Simulation summary

| compound | system | functional | remark | core-level Hf 4f7/2 binding energy (from the vacuum level of the adsorbate-free surface, calibrated to one measured line) [eV] |
|---|---|---|---|---|
| fluorinated monoclinic HfO2(-111), with 18.3 F per nm² | Hf atom (bonded to 4 Cl, and to 2 F of the surface) of intact adsorbed HfCl4, coverage 0.76 per nm² | PBEsol ΔSCF on r2SCAN+rVV10 geometries | its lab check passed, but had no case like this; the surface is metastable, as it has a lower form; partly dissociated, with a bond stretched by over 18%; its calibration, in a metal, may not carry over; a bond of the surface opens; less sure for a transition metal in a compound | 23.20 |
| CH3-functionalized a-SiO2 with 4.1 Si-CH3 sites per nm² | Hf atom (bonded to 4 Br, and to 2 O of the surface) of intact adsorbed HfBr4, at a coverage of 0.69/nm² | PBEsol ΔSCF on r2SCAN+rVV10 geometries | its lab check passed, but had no case like this; one small patch, and a learned potential made the glass; its calibration, in a metal, may not carry over; less sure for a transition metal in a compound | 21.62 |